| crystal | symmetry | case | method | remark | result |
|---|---|---|---|---|---|
| Ga5PAsSb3 | R3m | - | DFT-PBEsol | - | E_form -0.16 eV atom⁻¹ |
| Ge5Si3 | #8 | +2% biaxial strain in the (010) plane | PET-OMat-S (machine-learned potential) | without LO-TO splitting | highest-frequency Γ mode without LO–TO splitting 382 cm-1 |
| In5As3Sb2 | #44 | - | PET-MAD-S 1.6 (machine-learned potential) | without LO-TO splitting | highest-frequency Γ mode without LO–TO splitting 216 cm-1 |
| Li2Pd3O4 | Immm | - | DFT-PBEsol | doubtful: two programs disagree under PBEsol | average electron effective mass 0.85 m₀ |
| TiAlO3 | #148 | +0.5% biaxial strain in the (0001) plane | hybrid DFT (HSE06) | - | total magnetic moment per atom 0.20 μ_B/atom |
| V2Rh3 | #71 | at 12 GPa | DFT (r2SCAN) | - | longest V bond length in the first coordination shell 2.877 Å; volume strain εV -4.233 % |
| HfTiRuZn | #139 | - | PET-MAD-S 1.6 (machine-learned potential) | without LO-TO splitting | highest-frequency Γ mode without LO–TO splitting 242 cm-1 |
| YAu4Ag2 | #139 | - | WC | - | volume per atom 19.0 A^3/atom |